[PBE] SrGaSiH (space group P3m1), (0001)-plane biaxial strain: -1%: mean electron effective mass = 0.28 m_e
[WC] cubic perovskite CsHgF3 (space group Pm-3m), 5 GPa: mean electron effective mass = 0.35 m_e
[r²SCAN+rVV10] ordered In0.5Al0.5P (space group P3m1): mean electron effective mass = 0.36 m_e
[rSCAN] FeAs2 (iron diarsenide) (space group Pnnm): mean electron effective mass = 1.58 m_e
[optB88-vdW] rock-salt barium selenide, 1.5 GPa: mean electron effective mass = 0.37 m_e
[PBE+D3(BJ)] CsAu (cesium auride) (space group Pm-3m): mean electron effective mass = 0.24 m_e
[PBEsol] ordered Ga0.5Al0.5N (space group R3m), (0001)-plane biaxial strain: +1.6%: mean electron effective mass = 0.21 m_e
[r2SCAN] ceria (cerium dioxide) (space group Fm-3m), 5 GPa (remark: doubtful): mean electron effective mass = 3.29 m_e
[PBEsol] zinc-blende cadmium telluride, under biaxial strain of -1.5% in the (110) plane, other dimensions fixed: mean electron effective mass = 0.06 m_e; vs expt.: unstrained CdTe (F-43m): electron mass = 0.096 m_e (298 K, density-of-states)
[WC] fluorite CdF2 (space group Fm-3m), at 12 GPa: mean electron effective mass = 0.37 m_e; vs expt.: CdF2 (Fm-3m) at ambient pressure: electron mass = 0.4 m_e
[RPBE] ZnTe (space group F-43m), -1.5% biaxial strain in the (110) plane: mean electron effective mass = 0.11 m_e; vs expt.: unstrained ZnTe (F-43m): electron mass = 0.116 m_e (magneto-optical)
[PBEsol] CdSnO3 (space group R-3), on the lattice of CdTiO3: mean electron effective mass = 0.21 m_e